First-principles data

- wurtzite gallium mononitride [#186], substitutional Pd impurity at the Ga site, charge 0, spin 3/2, about C3v symmetry, nucleus: Ga with 4 N at 1.95 to 1.96 Å, 5.18 Å from the atom with the most spin: HSE06 hybrid DFT (remark: the isotropic part lacks core polarization) gallium-69 contact hyperfine constant -1.69 MHz, ⁶⁹Ga anisotropic hyperfine parameter b (A∥ = a + 2b) 0.14 MHz